anti-ThCr2Si2-type Gd2BiO2 was studied in HSE06 hybrid DFT, where its DOS near EF (about ±0.2 eV) equals 0.106 states/eV per atom, its spin polarisation of the electronic states near the Fermi level equals -1.57 % and its maximum site-projected spin moment equals 6.932 μ_B.

indium(I) selenide (C2/m, monoclinic) (+1.2% equibiaxial strain in (100)) was studied in DFT (PBEsol), where its DOS near EF (about ±0.2 eV) equals 0.160 states/eV per atom, its total energy per atom referenced to zero strain equals 1.045 meV atom⁻¹ and its half-trace of the in-plane stress tensor (compression negative) equals 0.589 GPa.

Within WC, MnCoGa (I4mm) is found to have a DOS near EF (about ±0.2 eV) of 0.981 states/eV per atom, an average Fermi velocity of 2.323 10⁵ m/s, a spin polarisation of the electronic states near the Fermi level of -47.21 % and a maximum site-projected spin moment of 2.844 μ_B.

Sc5Ru4In (P4/mmm, tetragonal) was studied in HSEsol+SOC, where its DOS near EF (about ±0.2 eV) equals 0.413 states/eV per atom.

Mg4Au3In (R-3m, rhombohedral) was studied in DFT-LDA, where its DOS near EF (about ±0.2 eV) equals 0.282 states/eV per atom.

Within optB88-vdW, Ni3FePt4 (P4/mmm, tetragonal) is found to have a DOS near EF (about ±0.2 eV) of 1.404 states/eV per atom, a spin polarisation of the electronic states near the Fermi level of -37.85 % and a maximum site-projected spin moment of 2.957 μ_B.

Within r2SCAN meta-GGA, Sr2FePbO6 (I4/m, tetragonal) (remark: not the ground state) is found to have a DOS near EF (about ±0.2 eV) of 0.027 states/eV per atom, a spin polarisation of the electronic states near the Fermi level of 22.00 % and a maximum site-projected spin moment of 3.321 μ_B.

NbAu6Ag (C2/m, monoclinic) (uniaxially strained by -3.6% along [001]) was studied in r2SCAN meta-GGA, where its DOS near EF (about ±0.2 eV) equals 0.432 states/eV per atom, its total energy per atom referenced to zero strain equals 4.428 meV atom⁻¹ and its σ (uniaxial, tension positive) equals -2.145 GPa.